Simulation summary

rev-vdW-DF2 gives hydrogen interstitial in the subsurface region of Al₃Ti(110) (Al-terminated) (least strongly bound atom of the H adlayer (10.0 nm⁻², 7 per cell), lowest-energy site at a depth of 2.15 to 5 Å, other adatoms remaining on the surface) a greatest distance moved by a host atom under the combined influence of the cell's H atoms of 0.30 Å and a substrate deformation energy per supercell caused by all its H atoms of 0.64 eV. rev-vdW-DF2 predicts that subsurface interstitial H under the Si-terminated C49-TiSi2(021) surface (axes a < c < b, the most weakly bound atom of an adsorbed layer of 9.8 H atoms/nm² (8 per cell), with the others left on the surface, most stable site up to 2.37 Å deep) (remark: the real surface would probably be partly covered by its own adatoms; metastable, as a structure with another adatom moved lies lower) has a greatest distance moved by a host atom under the combined influence of the cell's H atoms of 0.42 Å and a substrate deformation energy per supercell caused by all its H atoms of 1.19 eV. rev-vdW-DF2 predicts that atomic N on the ferromagnetic Ni(111) surface (N coverage 4.2 atoms/nm² (2 per cell), most weakly bound adatom at its most stable site, the rest staying adsorbed) has a greatest distance moved by a host atom under the combined influence of the cell's N atoms of 0.10 Å and a substrate deformation energy per supercell caused by all its N atoms of 0.18 eV. rev-vdW-DF2 predicts that the transition state for diffusion of O into the Mo/Si-terminated tetragonal MoSi2(110) surface (the most weakly bound atom of an adsorbed layer of 9.3 O atoms/nm² (5 per cell), with the others left on the surface, between its most stable site on the surface and that up to 2.15 Å deep) (remark: a whole plane shifted sideways, so it may depend on the slab's size; the highest saddle may be that of a move along the surface; the saddle leads to a state with a displaced host atom; the saddle leads to a state with another adatom moved) has a greatest distance moved by a host atom under the combined influence of the cell's O atoms of 1.90 Å and a substrate deformation energy per supercell caused by all its O atoms of 3.58 eV.